Computed values

Q: What does r²SCAN molecular dynamics give for a primary knock-on selenium atom in WSe2 (tungsten diselenide) (2H, 3-fold W-coordinated PKA, 150 atoms, T = 0 K, r2SCAN+rVV10 lattice constants, PKA direction [0.8 -1 0.2 -0.14] at 60° to a bond, impact parameter 1.5 Å on the Se atom 3.0 Å ahead, one run, E_PKA = 15.7 eV) (remark: may be off, as a trajectory didn't conserve energy well)?
A: The distance of the primary knock-on atom (PKA) from its initial position at 6.66 fs is 0.41 Å, the distance of the primary knock-on atom (PKA) from its initial position at 8.53 fs is 0.52 Å, the distance of the primary knock-on atom (PKA) from its initial position at 12.38 fs is 0.74 Å, the distance of the primary knock-on atom (PKA) from its initial position at 18.51 fs is 1.08 Å, the distance of the primary knock-on atom (PKA) from its initial position at 27.65 fs is 1.51 Å and the distance of the primary knock-on atom (PKA) from its initial position at 40.94 fs is 2.06 Å.

Task: estimate the r²SCAN molecular dynamics result for a recoiling Si atom in Si2N2O (sinoite structure, axes c < b < a, bonded to 3 N and 1 O, 200-atom cell at 0 K, kicked along [0.4 -1 0.14], 32° from pointing at a bonded neighbour, on a line that passes 0.5 Å from the Si atom 3.0 Å ahead, one trajectory after a recoil of 56.3 eV).
Answer: distance of the primary knock-on atom (PKA) from its initial position at 36.96 fs 2.33 Å, distance of the primary knock-on atom (PKA) from its initial position at 55.3 fs 2.62 Å, distance of the primary knock-on atom (PKA) from its initial position at 83.28 fs 2.36 Å, distance of the primary knock-on atom (PKA) from its initial position at 123.46 fs 1.56 Å, distance of the primary knock-on atom (PKA) from its initial position at 184.81 fs 1.53 Å and distance of the primary knock-on atom (PKA) from its initial position at 275.46 fs 1.20 Å